Calculated properties

CrNi2Ga2 [No. 6] was studied in r²SCAN, where its formation energy equals -0.3 eV/atom.
Within r²SCAN+rVV10, ZnFeAl2Te6 [No. 2] is found to have a crystallographic density D_x of 4.93 g/cm³, an E_compound − E_competing phases of 66 meV atom⁻¹, a cohesive energy (E_coh) of 3.26 eV/atom and a density of states at the Fermi energy of 0.20 per eV per atom.
Within r²SCAN, GaSi3 [No. 166] is found to have a formation energy of 0.1 eV/atom.
Zn3O2S [No. 36] was studied in r²SCAN+rVV10, where its crystallographic density D_x equals 5.21 g/cm³, its E_compound − E_competing phases equals 42 meV atom⁻¹ and its cohesive energy (E_coh) equals 3.70 eV/atom.
Within r²SCAN, RbCuMnSe2 [No. 119] is found to have a maximum atomic magnetic moment μ_max of 4.10 μ_B, a saturation magnetic polarisation J_s of 0.00 T and a lowest energy among non-FM spin configurations, referenced to FM of -123 meV per magnetic atom.
Fe14O19(OH)4·2H2O [C2] was studied in r²SCAN+U+rVV10, where its crystallographic density D_x equals 4.30 g/cm³.
Within r²SCAN, Mo2MnAl2B2 [No. 65] is found to have a volume of 12 Å³/atom.
Y2Pt2Te5 [No. 33] (no spin) was studied in r²SCAN+rVV10, where its formation energy equals -0.9 eV/atom.
Within r²SCAN, the (10-12) surface plane of ZrOS [No. 189] is found to have a surface energy γ of 0.1 J/m^2.
ordered Hg0.5Zn0.5Se [No. 160] was studied in HSE06, where its calculated band-gap energy equals 0.8 eV.
Al2WN4 [No. 194] was studied in r²SCAN, where its magnetization M equals 0.0 μ_B/atom.
The (01-12) surface of In2SnTe [R3m] was studied in r²SCAN+rVV10 (remark: perhaps lowered by a distortion), where its surface energy γ equals 0.5 J/m^2.